We ran r²SCAN on Pt2CuZn (P4/mmm, #123) and found that its modulus of elasticity in shear is 65 GPa and its Young's modulus is 177 GPa. We ran r²SCAN on spinel magnesium manganite (I41/amd, #141) and found that its density ρ is 4.33 g/cm^3, its decomposition energy (negative if stable) is -4 meV atom⁻¹ and its cohesive energy per atom is 5.15 eV per atom. When BaBiRuO5 (C2/c, #15) is calculated with r²SCAN, the ΔEf is -1.63 eV per atom. We ran r²SCAN on boron carbide (Cm, #8) and found that its ΔEf is -0.13 eV per atom. As measured, B4C (R-3m) has a formation enthalpy of -17.1 kcal/mol (298 K). When Hf5Sn2Se12 (R-3m, #166) is calculated with r2SCAN+rVV10, the average volume per atom is 26.5 Å³ per atom. We ran PBE on TaRu3B (Pm-3m) and found that its average volume per atom is 13.4 Å³ per atom. When BaSeS (Cc, #9) is calculated with r²SCAN, the density ρ is 4.32 g/cm^3, the decomposition energy (negative if stable) is 18 meV atom⁻¹ and the cohesive energy per atom is 4.14 eV per atom. We ran HSE06 on LiTlO2 (I41/amd, #141) and found that its computed band gap Eg is 1.26 eV. When LaIrAs (I41md, #109) (compare: mixture) is calculated with PBE, the electronic band gap at the PBE level is 0.00 eV. In experiments on it, the band gap is 0 eV (a metal, no gap). We ran r2SCAN+rVV10 on KOH·2H2O (Imma, #74) and found that its density ρ is 1.96 g/cm^3, its decomposition energy (negative if stable) is -4 meV atom⁻¹ and its cohesive energy per atom is 3.61 eV per atom. When SrFeRhAs2 (I-4m2) is calculated with r²SCAN, the ΔEf is -0.73 eV per atom. When RbNa2AuS2 (Pnnm, #58) is calculated with HSE06, the ΔEf is -1.02 eV per atom. We ran r²SCAN on RbKPtC2 (P-3m1, #164) and found that its average volume per atom is 25.1 Å³ per atom. We ran r²SCAN on B2 ScCo and found that its magnetic moment is 0.00 Bohr magnetons per atom. We ran r²SCAN on Li3Zr4As5 (P-3m1, #164) and found that its magnetic moment is 0.00 Bohr magnetons per atom. When Mn3Co2ZnSb3 (Imm2) is calculated with r²SCAN, the highest magnetic moment on any atom is 3.91 Bohr magnetons, the spontaneous magnetization is 0.88 T, the abs((N_↑ − N_↓)/(N_↑ + N_↓)) at EF is 78 % and the ferromagnetic stabilization energy relative to the lowest competing magnetic order is 114 meV per magnetic atom.